Computed values

Within HSE06, a Zr-for-Sc substitution (ZrSc) (next to 1 Pd, 4 Rh and 3 Zn) in rhombohedral PdRh2Sc4Zn [R-3m, no. 166] (1 in 16) is found to have a density of states within about 0.4 eV of the Fermi level of 0.459 states/eV per atom.

cubic ordered TaW0.5Mo0.5 [Fm-3m, no. 225] was studied in HSE06, where its density of states within about 0.4 eV of the Fermi level equals 0.650 states/eV per atom.

A Zn-for-Pt substitution (ZnPt) in tetragonal Al3NiPt2 [P-4m2, no. 115] (1 in 8) was studied in HSE06, where its density of states within about 0.4 eV of the Fermi level equals 0.381 states/eV per atom.

An Ir-for-Ru substitution (IrRu) in hexagonal Co3Nb2Ru [P6_3/mmc, no. 194] (1 in 6) was studied in r2SCAN+rVV10, where its density of states within about 0.4 eV of the Fermi level equals 1.132 states/eV per atom, its spin polarisation near the Fermi level equals -12.96 %, its net spin moment of the cell equals 27.56 μB and its largest spin moment on one atom equals 1.603 μB.

Within revTPSS, a neutral Cu-site vacancy (VCu) (site 2 of 3) in η2-AlCu (30-atom cell) is found to have a density of states within about 0.4 eV of the Fermi level of 0.212 states/eV per atom.

Within HSE06, a Pb-for-Si substitution (PbSi) in CsCl-type iron monosilicide (1 in 16) is found to have a density of states within about 0.4 eV of the Fermi level of 0.085 states/eV per atom.

Within r²SCAN, a Mn-for-Mg substitution (MnMg) (7-fold site) in trigonal Ba2Mg6Sn3 [P31m, no. 157] (1 in 18) is found to have a density of states within about 0.4 eV of the Fermi level of 0.332 states/eV per atom, a spin polarisation near the Fermi level of -0.76 %, a net spin moment of the cell of 3.906 μB and a largest spin moment on one atom of 4.491 μB.

A neutral Pt vacancy (site 2 of 4) in YPt9Ga2 [P4/mmm] (24-atom cell) was studied in PBEsol, where its density of states within about 0.4 eV of the Fermi level equals 0.582 states/eV per atom.

A neutral In-site vacancy (VIn) in tetragonal Bi3InTe4 [I4/mmm, no. 139] (40-atom cell) was studied in HSE06 (remark: doubtful), where its density of states within about 0.4 eV of the Fermi level equals 0.438 states/eV per atom.

Within rVV10, a neutral Mo antisite on the Te site (MoTe) (site 2 of 4) in hexagonal MoTe8TiW2 [P-6m2, no. 187] (36-atom cell) is found to have a density of states within about 0.4 eV of the Fermi level of 0.371 states/eV per atom.

Ca2Y4Au4ZnAgIn6 [Imm2] was studied in LDA, where its density of states within about 0.4 eV of the Fermi level equals 0.402 states/eV per atom.

Within HSE06, a neutral O interstitial (O_i) in cubic chromium (Cr) [Im-3m, no. 229] (32-atom cell) is found to have a density of states within about 0.4 eV of the Fermi level of 0.449 states/eV per atom.

A Se-for-S substitution (SeS) in rhombohedral La8NP3S3 [R-3m, no. 166] (1 in 6) was studied in r²SCAN, where its density of states within about 0.4 eV of the Fermi level equals 0.605 states/eV per atom.

A Sn-for-Al substitution (SnAl) (8-fold site) in hexagonal Al4Co2Sc3 [P-6, no. 174] (1 in 12) was studied in LDA, where its density of states within about 0.4 eV of the Fermi level equals 0.570 states/eV per atom, its net spin moment of the cell equals 0.001 μB and its largest spin moment on one atom equals 0.001 μB.

Within r²SCAN, trigonal Co4Rh3Ru5 [P3m1, no. 156] is found to have a density of states within about 0.4 eV of the Fermi level of 0.961 states/eV per atom, a spin polarisation near the Fermi level of -15.69 % and a largest spin moment on one atom of 1.974 μB.

Within r²SCAN, hexagonal AlC2V3 [P6_3/mmc, no. 194] is found to have a density of states within about 0.4 eV of the Fermi level of 0.479 states/eV per atom.

Within LDA, tetragonal Al8Co4NiPtRu2 [I4/mmm, no. 139] is found to have a density of states within about 0.4 eV of the Fermi level of 0.406 states/eV per atom and an energy of mixing from RuCo2NiAl4 and RuCo2PtAl4 in the P4/mmm structure of -1.566 meV/atom.

A neutral Kr interstitial (Kr_i) in hexagonal SZr2 [P6_3/mmc, no. 194] (24-atom cell) was studied in PBEsol, where its density of states within about 0.4 eV of the Fermi level equals 0.642 states/eV per atom.

Within HSEsol, a Cu-for-Ni substitution (CuNi) (next to 6 Au, 2 In and 3 Ni) in trigonal AuIn2Ni2 [P3m1, no. 156] (1 in 12) is found to have a density of states within about 0.4 eV of the Fermi level of 0.365 states/eV per atom.

Within MS1, rhombohedral CHfN6Ti6 [R3m, no. 160] is found to have a density of states within about 0.4 eV of the Fermi level of 0.371 states/eV per atom.

A Sc-for-Mg substitution (ScMg) in monoclinic ordered Cs0.5K1.5MgPb [Pm, no. 6] (1 in 8) was studied in PBEsol, where its density of states within about 0.4 eV of the Fermi level equals 0.403 states/eV per atom.

Within optB88-vdW, cubic BIr6Sc2 [Fm-3m, no. 225] is found to have a density of states within about 0.4 eV of the Fermi level of 0.495 states/eV per atom.

A neutral Pd interstitial (Pd_i) in rhombohedral palladium monotelluride (PdTe) [R3m, no. 160] (30-atom cell) was studied in BEEF-vdW, where its density of states within about 0.4 eV of the Fermi level equals 0.477 states/eV per atom.

Within rVV10, monoclinic NbSe4Te4W3 [Pm, no. 6] is found to have a density of states within about 0.4 eV of the Fermi level of 0.412 states/eV per atom.

Within r²SCAN, a Hg-for-Al substitution (HgAl) in orthorhombic Al2Ga8Zn [Cmmm, no. 65] (1 in 6) is found to have a density of states within about 0.4 eV of the Fermi level of 0.351 states/eV per atom.

A Sn-for-vanadium substitution (Sn_V) in trigonal BaO8RuV2 [P-3m1, no. 164] (1 in 6) was studied in HSE06, where its density of states within about 0.4 eV of the Fermi level equals 0.082 states/eV per atom, its spin polarisation near the Fermi level equals -100 %, its net spin moment of the cell equals 7 μB and its largest spin moment on one atom equals 1.437 μB.

Within r²SCAN, a Sb-for-Se substitution (SbSe) (next to 3 Hf) in monoclinic ordered Hf0.75Ti0.25Se1.5Te0.5 [P2/m, no. 10] (1 in 24) is found to have a density of states within about 0.4 eV of the Fermi level of 0.290 states/eV per atom.

tetragonal Ga2Ir4MgSc [P4/mmm, no. 123] was studied in PBEsol, where its density of states within about 0.4 eV of the Fermi level equals 0.213 states/eV per atom.

Within MGGAC, orthorhombic CoCuSe4Ti [Imma, no. 74] is found to have a density of states within about 0.4 eV of the Fermi level of 0.265 states/eV per atom.

A K-for-Sr substitution (KSr) in monoclinic O6RuSr2Zn [C2/m, no. 12] (1 in 8) was studied in HSE06 (remark: doubtful: the cells may be in different spin or electronic states, so their differences needn't come from the stated change), where its density of states within about 0.4 eV of the Fermi level equals 0.079 states/eV per atom and its spin polarisation near the Fermi level equals 96.23 %.

Within optB86b-vdW, a Mo-for-Fe substitution (MoFe) in L12 FePd3 (1 in 8) is found to have a density of states within about 0.4 eV of the Fermi level of 1.106 states/eV per atom, a spin polarisation near the Fermi level of -45.40 % and a largest spin moment on one atom of 3.303 μB.

Within r²SCAN, a Se-for-P substitution (SeP) (site 1 of 4) in triclinic CrP4Si4 [P1, no. 1] (1 in 16) is found to have a density of states within about 0.4 eV of the Fermi level of 0.202 states/eV per atom, a net spin moment of the cell of 7 μB and a largest spin moment on one atom of 2.316 μB.